First-principles data

According to r²SCAN, Y$_5$SiSe$_4$ (#87) has a density of 5.40 g cm⁻³, an energy above the convex hull of competing phases of 0 meV per atom, a crystal binding energy relative to isolated atoms of 5.42 eV per atom and a density of states at the Fermi level of 0.39 per eV per atom.

At the Boltzmann equation in r2SCAN level, Zn$_3$MoN$_4$ (#31) shows a proportion of κ$_L$ due to wave-like phonon tunnelling at 300 K (Boltzmann equation, r2SCAN) of 1.00 %, a lattice thermal conductivity anisotropy ratio κ$_{max}$/κ$_{min}$ at 300 K (BTE, r2SCAN) of 1.21, a lattice thermal conductivity along the least conductive direction at 300 K (BTE, r2SCAN) of 28.99 W m-1 K-1, an average phonon linewidth-to-frequency ratio at 300 K from the Boltzmann transport equation with r2SCAN of 1.10 % and a lattice thermal conductivity (κ$_{xx}$ + κ$_{yy}$ + κ$_{zz}$)/3 at 300 K (r2SCAN, BTE) of 31.49 W m-1 K-1.

According to r²SCAN, Y$_3$SnN (#221) has a smallest principal plasma frequency ħω_p of 4.18 eV, an ω$_p$,mid/ω$_p$,max (principal values) of 1, a flat-surface solar absorptance of 52 %, a light transmittance τ$_v$ of a layer of thickness 200 nm under daylight illumination of 0.00 %, a plasmonic quality factor −ε$_1$/ε$_2$ at 555 nm of 0.00 and a power reflection coefficient at 555 nm of 25 %.

At the r²SCAN level, NiVO$_4$ (#15) shows a shear modulus of 56 GPa and a Young's modulus E of 141 GPa.

At the r²SCAN level, W$_2$AlSi$_3$ (#99) shows a heat of formation of -0.27 eV per atom.

According to Boltzmann equation in r2SCAN+U, with Na's mass set to 7, Na$_2$Ni$_3$O$_6$ (#12) (temperature: 300, mass of: Na, mass: 7.0) has an average frequency-normalised phonon broadening at 300 K from Boltzmann transport in r2SCAN+U with a modified mass for one element of 0.97 %, a κ$_C$/(κ$_P$ + κ$_C$) at T = 300 K (phonon BTE, r2SCAN+U, mass substitution on one element) of 2.57 %, a ratio of four-phonon to total scattering for heat-transporting modes at T = 300 K in an r2SCAN+U BTE calculation with the mass of one atomic species altered of 4.2 % and a phonon mean free path at 50% cumulative lattice thermal conductivity at 300 K (BTE, r2SCAN+U, one element's mass changed) of 36.7 nm.

At the GGA-PBEsol level, a (10$\bar{1}$) slab of double perovskite lanthanum zinc titanate shows an E$_{surf}$ of 1.13 J/m².

According to r2SCAN+U, colquiriite-type LiCaCrF$_6$ has a density of 3.23 g cm⁻³ and an energy above the convex hull of competing phases of -18 meV per atom.

At the r²SCAN level, Zr$_4$NiGe (#97) shows a heat of formation of -0.51 eV per atom.

At the r2SCAN, for the best-conducting or the mean polarisation level, Zr3Al3C5 (P63/mmc) shows a photon energy for an interband contribution of 1 to the imaginary permittivity (light polarized along the best-conducting direction or polarization-averaged) of 1.22 eV and a lowest plasmon resonance energy (max-conductivity or avg. polarization) of 1.08 eV.

At the r²SCAN level, Na$_3$InO$_3$ (#14) (temperature: 300) shows a lattice thermal conductivity along the c axis at 300 K (BTE, r2SCAN) of 1.80 W m-1 K-1.

As measured, CoAl2O4 (Fd-3m) has a formation enthalpy of -1946.8 kJ/mol (cubic, 298 K). At the r2SCAN+U level, CoAl2O4 (Fd-3m) shows a heat of formation of -2.83 eV per atom.